[r2SCAN on HSE06 geometries] β-Ga2O3 (C2/m), F on O's site next to Li on Ga's site, charge +2, spin 3/2, on the Ga site with 4 O at a mean 1.84 Å and the O site with 4 Ga at a mean 2.01 Å, about Cs symmetry, nucleus: Ga with 6 O at 1.93 to 2.06 Å, 4.4 Å from the atom with the most spin, mean of 2 alike (remark: the ground state is unsure; the sign means little, as η is near 1): quadrupole coupling eQVzz/h of ⁶⁹Ga = 10.1 MHz
[r2SCAN on HSE06 geometries] wurtzite gallium nitride, ruthenium at an interstitial site (Ru_i), charge +1, spin 1/2, about Cs symmetry, nucleus: Ga with 4 N at 1.94 to 1.95 Å, 4.12 Å from the atom with the most spin, mean of 2 alike (remark: this charge is never the stable one): quadrupole coupling eQVzz/h of ⁶⁹Ga = 10.0 MHz, net spin on the atom (in its Voronoi cell) = 0.002 electrons